Simulation summary

formula; space group; theory; cell volume per atom [Å³/atom]
Nb₂Ni₃RhZn₂; No. 224; r²SCAN; 13.5
Li2ThAs2; P-3m1; r2SCAN+rVV10; 22.1
Sm₂O₂(O₂); No. 12; r²SCAN; 13.8
Mg₂IrAg; No. 225; r²SCAN; 16.0